First-principles data

Task: estimate the r²SCAN+rVV10 result for a substrate-free film of 9 cation planes cut parallel to (110) from a halite-type MgO crystal (Fm-3m) (bare) (remark: not checked against measurements).
Answer: surface stress along the cell's 2.96 Å edge (positive if tensile) -4.75 N/m, surface stress perpendicular to the cell's 2.96 Å edge (positive if tensile) 6.95 N/m and magnitude of the shear surface stress along the cell's 2.96 Å edge 0.00 N/m